r2SCAN+rVV10 run on bare Si(001)-2×1, band of the Si-H stretch of SiH3 bonded to Si (the higher in wavenumber of 2 such; one mode per cell) at the reacting site after the step Si2H6(g) → Si2H5* + H* (at the two atoms of one dimer (bare Si and bare C)), cell area 2.4 nm² (remark: not checked against measurements; this method's intensities are noisy on Si and Ge, and weak ones by twofold or more; the product may have lower forms) finished: I_IR per cell (E ⊥ surface) = 0.7 km/mol
PBEsol run on α-cristobalite SiO2(101) with 4.9 single silanols per nm², band of the antisymmetric Hf-Cl stretch of Cl bonded to Hf (one mode per cell) at the reacting site before the step O-HfCl3* + NH3 → O-HfCl2(NH2)* + HCl (earlier: HfCl4 binds at O-H and loses Cl as HCl), 1.6 nm² cell (remark: not checked against measurements; less sure, as it couples to atoms that were held; rough, from few k-points) finished: IR band intensity per simulation cell (sum over both field directions parallel to the surface) = 140 km/mol